We ran r2SCAN on an In atom (bonded to 5 O; to 6 O without the defect; 3.52 Å from the defect) at interstitial H (charge -1; as H on metal; nearest metals Ga at 1.8 Å, In at 1.9 Å, Ga at 2.7 Å, Zn at 3.0 Å and In at 3.1 Å) in amorphous InGaZnO4 (remark: not checked against measurements; a learned potential made the glass; usually not the lowest form at this charge; without the cell's charged background, about 0.2 eV higher per unit of positive charge; with the core hole its sign may differ) and found that its initial-state In 1s binding-energy shift (relative to its element's mean in the defect-free film) is -0.27 eV and its initial-state In 1s binding-energy shift (relative to the same atom without the defect) is 0.07 eV.